Computed values

With r²SCAN+rVV10, we obtain for a top Zr atom (originally bonded to 6 F) carrying 3 Br (the surface has 3 F fewer) on (-111)-oriented β-ZrF4 surface (lateral cell area of 1.80 nm²) (remark: a state may be metastable) a Bader charge of the Zr atom of 2.58 e, a total Bader charge of the ligands of -1.67 e, an outward displacement of the Zr atom of 0.27 Å, a length of the Zr atom's shortest bond to the surface of 2.07 Å and a number of the Zr atom's remaining bonds to the surface of 3.